{"formula": "InGaZnO4 in a low-density amorphous state at 5.24 g/cm³", "case": "O atom (bonded to 2 Ga and 1 Zn; 2.72 Å from the defect) at interstitial H (charge +1; as a hydroxyl; nearest metals In at 2.4 Å, In at 2.6 Å, Ga at 2.9 Å, Ga at 3.0 Å and Zn at 3.2 Å)", "xc": "HSE06 on r2SCAN geometries", "remark": "such values missed their lab check; a learned potential made the glass", "¹⁷O quadrupole coupling C_Q (eQV_zz/h) [MHz]": 5.61}
{"formula": "Ga2O3 (amorphous)", "case": "O atom (bonded to 3 Ga at 1.85 to 1.96 Å), pristine structure from quench run 4", "xc": "LAK on r2SCAN geometries", "remark": "such values missed their lab check; a learned potential made the glass", "¹⁷O quadrupole coupling C_Q (eQV_zz/h) [MHz]": 5.63}
{"formula": "amorphous indium gallium zinc oxide with an atomic ratio of In:Ga:Zn = 1:2:1", "case": "O atom (bonded to 2 Ga and 1 Zn; 2.52 Å from the defect) at interstitial H (charge -1; as a hydroxyl; nearest metals Ga at 2.3 Å, Zn at 2.3 Å, In at 2.6 Å, Ga at 2.8 Å and Ga at 3.0 Å)", "xc": "r²SCAN", "remark": "such values missed their lab check; a learned potential made the glass; it may ionize in a larger cell; metals trap two of the electrons, and in HSE06 such forms are almost never as stable as charge +1", "¹⁷O quadrupole coupling C_Q (eQV_zz/h) [MHz]": 5.73, "ηQ": 0.41}
{"formula": "amorphous indium gallium zinc oxide with an atomic ratio of In:Ga:Zn = 3:1:2", "case": "O atom (of a hydroxyl; neighbours In at 2.27 Å (which has 6 O), In at 2.30 Å (5 O), In at 2.32 Å (6 O); H at 0.977 Å; 0.98 Å from the defect) at interstitial H (charge -1; as a hydroxyl; nearest metals In at 2.3 Å, In at 2.4 Å, In at 2.4 Å, In at 2.8 Å and In at 2.9 Å)", "xc": "r²SCAN", "remark": "such values missed their lab check; a learned potential made the glass; it may ionize in a larger cell; metals trap two of the electrons, and in HSE06 such forms are almost never as stable as charge +1", "¹⁷O quadrupole coupling C_Q (eQV_zz/h) [MHz]": -5.85, "ηQ": 0.14}